corundum (Al2O3), Cl_O–Ge_Al center, charge -2, atom: Cl with 3 Al at 2.11 to 2.22 Å, 1 Ge at 2.65 Å and 3 O at 2.71 to 2.73 Å, part of the defect
functional: HSE06 ΔSCF on r2SCAN geometries
remark: such values missed their lab check, which had only other elements
Cl 2p core-level binding energy shift relative to substitutional Cl on the O site in charge state +1: -2.18 eV

4H-SiC (#186), As_Si–Cl_C center, 4H polytype, charge +2, on the Si site with 4 C at 1.89 to 1.90 Å and the C site with 4 Si at 1.89 Å, atom: Cl with 3 Si at 2.23 to 2.28 Å and 1 As at 2.76 Å, part of the defect
functional: PBEsol ΔSCF on r2SCAN geometries
remark: such values missed their lab check, which had only other elements
Cl 2p core-level binding energy shift relative to substitutional Cl on the C site in charge state +3: -0.84 eV